GeTi3 (Cmcm), (131) surface by r²SCAN => vacuum work function 4.1 eV